Q: What does r²SCAN+rVV10 shifted to the HSE06 gap give for TlLaP2Se6 (P2_1/c)?
A: The static index of refraction (electronic only) is 2.72, the electronic part of the relative permittivity (ε_el) is 7.43, the index of refraction at 589 nm is 2.98, the zero-frequency electronic birefringence Δn(0) is 0.149, the refractive-index anisotropy at 589 nm is 0.174 and the absorption threshold for vertical transitions at α = 1 μm⁻¹ is 2.73 eV.